Calculated properties

Formula, Space group, Case, expt., Theory, Remark, Result
(112̄0)-oriented rhombohedral ordered Sn₀.₅Ge₀.₅Sb surface, No. 160, t_film = 4.8 Å, -, LDA, -, work function 4.29 eV
(110)-oriented zincblende GaAs surface, -, t_film = 12.1 Å, "ionisation energy = 5.5 eV (zinc blende, single crystal, (110) face, cleaved in UHV)", PBEsol, -, ionization energy 4.94 eV
rhombohedral ordered ZnSe₀.₄Te₀.₆, No. 160, -, -, PET-MAD-S 1.6+D3(BJ) (machine-learned potential), -, bulk modulus 54 GPa
ZrPtGe2, Pmn21, "neutral Pt-on-Ge antisite (9-fold site), 32-atom cell, from the pure elements", -, PBE, doubtful: it includes the strain energy of another functional's geometry, defect formation energy -0.41 eV